formula	space group	system	theory	remark	result
Y2LuFeO	P4/mmm	at 15 GPa	PBEsol+SOC	-	D(E) averaged from about 0.2 eV below to about 0.2 eV above E$_F$ 1.067 states/eV per atom; largest atomic spin magnetic moment 2.280 μB; magnitude of the largest atomic orbital magnetic moment 0.090 μB
Pt5Al3	Cmmm	-	optB86b-vdW	-	D(E) averaged from about 0.2 eV below to about 0.2 eV above E$_F$ 0.307 states/eV per atom
AgCuSn	P$\bar{6}$m2, No. 187	-	r²SCAN-L	-	D(E) averaged from about 0.2 eV below to about 0.2 eV above E$_F$ 0.273 states/eV per atom; mean Fermi speed 9.701 10⁵ m/s
Ti$_2$PtRhCu$_2$Al$_2$	P$\bar{4}$m2, No. 115	-	SG4	doubtful: the average over energy may be far from the value at the Fermi level itself, and can even change the other way	D(E) averaged from about 0.2 eV below to about 0.2 eV above E$_F$ 0.653 states/eV per atom
PbP	P-3m1	-	LDA	doubtful	D(E) averaged from about 0.2 eV below to about 0.2 eV above E$_F$ 0.544 states/eV per atom
ScNiSi	P$\bar{6}$2m, No. 189	using the ScNiAl cell parameters	HSE12s	-	D(E) averaged from about 0.2 eV below to about 0.2 eV above E$_F$ 0.291 states/eV per atom
Ti$_4$CuAl$_3$	P4/mmm, No. 123	-	optB86b-vdW	-	D(E) averaged from about 0.2 eV below to about 0.2 eV above E$_F$ 0.819 states/eV per atom
PtCuS$_2$	Pmna, No. 53	-	MS-PBEl	-	D(E) averaged from about 0.2 eV below to about 0.2 eV above E$_F$ 0.307 states/eV per atom
ZrRuZn$_2$	P4/mmm, No. 123	-	LDA+SOC	-	D(E) averaged from about 0.2 eV below to about 0.2 eV above E$_F$ 0.604 states/eV per atom; mean Fermi speed 4.665 10⁵ m/s
CaCuSn	P4/nmm, No. 129	-	LDA	-	D(E) averaged from about 0.2 eV below to about 0.2 eV above E$_F$ 0.503 states/eV per atom
W2Co3Al	Cmmm	-1.2% biaxial strain in the (001) plane	r²SCAN+SOC	-	D(E) averaged from about 0.2 eV below to about 0.2 eV above E$_F$ 0.679 states/eV per atom; strain energy per atom 5.379 meV atom⁻¹; mean in-plane normal stress in the tension-positive convention -5.967 GPa
AlZrSiN	P6$_3$mc, No. 186	using the AlTiSiN cell parameters	PBEsol+SOC	doubtful: the average over energy may be far from the value at the Fermi level itself, and can even change the other way	D(E) averaged from about 0.2 eV below to about 0.2 eV above E$_F$ 0.527 states/eV per atom
Rh$_3$In	I4/mmm, No. 139	-	r²SCAN	-	D(E) averaged from about 0.2 eV below to about 0.2 eV above E$_F$ 0.962 states/eV per atom; mean Fermi speed 2.010 10⁵ m/s; isotropically averaged Drude plasma energy 2.560 eV; in-plane Drude plasma frequency 2.481 eV; c-axis Drude plasma frequency 2.711 eV; ⟨ρλ⟩ (orientational average) 21.57 10⁻¹⁶ Ω m²
alpha-TiAu	-	-	vdW-DF-cx	-	D(E) averaged from about 0.2 eV below to about 0.2 eV above E$_F$ 0.518 states/eV per atom; mean Fermi speed 4.136 10⁵ m/s
AuSn	P$\bar{6}$m2, No. 187	-	WC	-	D(E) averaged from about 0.2 eV below to about 0.2 eV above E$_F$ 0.432 states/eV per atom; mean Fermi speed 10.65 10⁵ m/s
Ag5Pd	R32	on the lattice of Ag5In	PBEsol	-	D(E) averaged from about 0.2 eV below to about 0.2 eV above E$_F$ 0.298 states/eV per atom